crystal	symmetry	case	method	remark	result
tetragonal iron telluride	P4/nmm	-	LDA	-	magnetic moment 1.00 μB/atom
NbWSe4	C2/m	-1% biaxial strain in the (100) plane	PBE+D3(BJ)	-	volume 20.1 Å³/atom
titanium digermanide (TiGe₂)	I4/mmm	-	SCAN	doubtful: it includes the strain energy of another functional's geometry	energy relative to the Fddd structure 159.7 meV/atom
Nb₂TaC₃	P6̄m2	-	r2SCAN	-	formation energy -0.27 eV/atom
MoW₂S₅Se	-	2D sheet, uniaxial ε = +0.5% along the shortest lattice translation	PBE	doubtful	ionization potential 5.80 eV
RuHfSr₂O₆	I4/m	-	PBEsol	doubtful	largest spin moment on one atom 1.058 μB
titanium orthosilicate (TiSiO₄)	C222₁	-	SevenNet-0 (machine-learned potential)	-	bulk modulus 15 GPa
AgAuPt₂	C2/m	strained +2.25% in shear between [100] and [010]	PET-OMat-S (machine-learned potential)	-	energy relative to the unstrained cell 0.577 meV/atom; shear stress 0.513 GPa